Simulation summary

ZrTi3C4 (Pm-3m) | DFT-HSE06 | computed band gap: 0.00 eV
chalcopyrite ZnSnAs2 (I-42d) | DFT-HSE06 | computed band gap: 0.67 eV [lab value: band gap 0.73 eV (chalcopyrite, at Γ)]
KNaI2Cl4 (P-1) | DD-RSH-CAM | computed band gap: 4.62 eV
Te (Pm-3m), at 3 GPa | DFT-HSE06 | computed band gap: 0.00 eV [lab value: Te (P3121) at ambient pressure: band gap 0.33 eV (298 K)]
ScNbCo4 (F-43m), +1% isotropic strain within the (110) plane | rMS-RPBEl | computed band gap: 0.00 eV
InB4N3P2 (Imm2) | DFT-HSE06 | computed band gap: 1.76 eV
Ba2GaAl (R3m) | vdW-DF3-opt2 | computed band gap: 0.00 eV
SrBi2S4 (R-3m) | B3LYP | computed band gap: 2.23 eV